gas-phase reaction AlCl2(OH) → AlCl2 + OH
functional: a collision-limit estimate on r2SCAN-D4//PBE0-D3(BJ)
remark: not checked against measurements
log10 of an upper bound on the high-pressure rate constant in s⁻¹ (200 °C): -38.4
log10 of an upper bound on the high-pressure rate constant in s⁻¹ (300 °C): -28.7
log10 of an upper bound on the high-pressure rate constant in s⁻¹ (400 °C): -21.8

adsorbed CH3N(CH)CHCN(CH2)CH3 on Co(0001)
functional: RPBE//rev-vdW-DF2
remark: the same calculation in rev-vdW-DF2 missed its lab check
formation energy (against CH4(g), NH3(g) and H2(g)): 10.02 eV

bare TiN(100), ordered monolayer of the thiol C12H26S (R-SH → RS* + ½ H2, R = dodecyl), 3.2 molecules per nm², 2 per cell
functional: r2SCAN+rVV10 on rev-vdW-DF2 geometries
remark: this kind of calculation missed its lab check; such changes were mostly too negative
change in work function on coating: 1.02 eV

interstitial O in amorphous In-Ga-Zn oxide (In:Ga:Zn = 1:3:6), at a site where it rests at charge 0 as a peroxide ion, with O bonded to Zn at 2.04 Å, In at 2.27 Å, Zn at 2.34 Å, and O bonded to Zn at 1.99 Å, Zn at 2.12 Å
functional: HISS
remark: a learned potential made the glass; not checked against measurements, and a related check on crystals missed; one site in one model
transition level below conduction band (0/-2): 1.48 eV
transition level above valence band (0/-2): 1.94 eV

In-Zn-O in the amorphous phase (In:Zn at. ratio 1:3), O atom (bonded to 4 Zn; 3.03 Å from the defect) at interstitial H (charge -1; as a hydroxyl; nearest metals Zn at 2.4 Å, In at 2.5 Å, Zn at 2.6 Å, In at 2.6 Å and Zn at 2.8 Å)
functional: r²SCAN
remark: such values missed their lab check; a learned potential made the glass; metals trap two of the electrons, and in HSE06 such forms are almost never as stable as charge +1; includes a lasting rearrangement of the glass
quadrupole coupling C_Q of ¹⁷O: 2.00 MHz
field-gradient asymmetry η: 0.68

gas-phase reaction V(NMe2)4 + HF → VF(NMe2)3 + HNMe2
functional: PBE0-D3(BJ)
remark: not checked against measurements
reaction enthalpy at 298 K: -74.4 kJ/mol
reaction entropy at 298 K and 1 bar: 48 J/(mol K)

the gas-phase reaction SiBr2I2 → SiBrI2 + Br
functional: PBE0-D3(BJ)
remark: not checked against measurements
reaction enthalpy at 298 K: 342.5 kJ/mol
reaction entropy at 298 K and 1 bar: 148 J/(mol K)

low-density non-crystalline InGaZnO4 (mass density 5.24 g/cm³), O atom (bonded to 2 Ga and 1 Zn; to 1 In, 2 Ga and 1 Zn without the defect; 3.11 Å from the defect) at an O vacancy holding one H (charge -1; as H on metal; the missing O was bonded to 2 In and 1 Zn; nearest metals In at 1.6 Å, In at 1.8 Å, Zn at 2.2 Å, Zn at 2.6 Å and In at 3.4 Å)
functional: HSE06 on r2SCAN geometries
remark: such values missed their lab check; a learned potential made the glass; metals trap two of the electrons, and in HSE06 such forms are almost never as stable as charge +1
quadrupole coupling C_Q of ¹⁷O: 4.49 MHz